With PET-MAD-S 1.6+D3(BJ) (machine-learned potential), we obtain for Rb$_{4}$SSe (P4/mmm) an elastic constant C44 of 5.92 GPa, a Poisson's ratio (Hill average) of 0.318, a longitudinal speed of sound in a polycrystal of 2.927 km/s, a transverse speed of sound in a polycrystal of 1.512 km/s and an elastic Debye temperature of 147.4 K.
With PBEsol, we obtain for LuNiF6 (R-3) a volume of 14.0 Å³/atom.
With MN15-L, we obtain for Ga$_{3}$AlN$_{4}$ (P$\bar{4}$3m) a calculated band gap of 2.90 eV. In the lab, Al0.25Ga0.75N (alloy) shows an optical gap of 4.2 eV (film, nanostructure, 10 K, approximate absorption edge, waveguide layer in GaN quantum dot heterostructure, photoluminescence excitation).
With r2SCAN, we obtain for VWCN (Pm) (at the lattice parameters of TaWCN) a density of states within about 0.2 eV of the Fermi level of 0.113 states/eV per atom.